The reaction H(surface) + 1/2 F2(g) → F(surface) + 1/2 H2(g) on F-exchanged Ge(111):H (one H per top Ge atom) with 0.8 H per nm² converted to F (1.25 nm² surface cell) was studied in r²SCAN+rVV10 (remark: this method missed its lab check on metals), where its mean reaction energy (from zero up to this coverage) equals -3.23 eV.